Simulation summary

Ag2 Ga1 Se4 Sn1 (space group I-4, No. 82) by r2SCAN → lattice constant a 6.084 Å, lattice constant c 11.87 Å
InGa3TeSe2S (space group Pm) by r²SCAN+D3(BJ) → volume 26.8 Å³/atom